With r2SCAN+U shifted to the HSE06 gap, we obtain for LiSrWF8 (I-4) a direct optical absorption onset E_onset at 1 μm⁻¹ of 6.23 eV, a calculated energy difference ΔE (absorption onset minus band gap) of 2.75 eV, a direct optical absorption onset E_onset at 10 μm⁻¹ of 7.45 eV, a direct optical absorption coefficient α at λ = 589 nm of 0.00 per μm and an ideal PCE at 0.5 μm absorber thickness (direct transitions only) of 0.1 %.
With r2SCAN shifted to the HSE06 gap, we obtain for K2Ca(SO4)2 (R-3m) a direct optical absorption onset E_onset at 1 μm⁻¹ of 8.23 eV, a calculated energy difference ΔE (absorption onset minus band gap) of 0.30 eV, a direct optical absorption onset E_onset at 10 μm⁻¹ of 8.71 eV, a direct optical absorption coefficient α at λ = 589 nm of 0.00 per μm and an ideal PCE at 0.5 μm absorber thickness (direct transitions only) of 0.0 %.
Calculations on silver aluminum sulfide (P3m1) with r2SCAN shifted to the HSE06 gap yield a direct optical absorption onset E_onset at 1 μm⁻¹ of 3.00 eV, a calculated energy difference ΔE (absorption onset minus band gap) of 0.15 eV, a direct optical absorption onset E_onset at 10 μm⁻¹ of 3.70 eV, a direct optical absorption coefficient α at λ = 589 nm of 0.00 per μm and an ideal PCE at 0.5 μm absorber thickness (direct transitions only) of 4.2 %.
With r2SCAN shifted to the HSE06 gap, we obtain for ordered KMg0.5Zn0.5F3 (P4/mmm) a direct optical absorption onset E_onset at 1 μm⁻¹ of 9.18 eV, a calculated energy difference ΔE (absorption onset minus band gap) of 1.52 eV, a direct optical absorption onset E_onset at 10 μm⁻¹ of 9.41 eV, a direct optical absorption coefficient α at λ = 589 nm of 0.00 per μm and an ideal PCE at 0.5 μm absorber thickness (direct transitions only) of 0.0 %.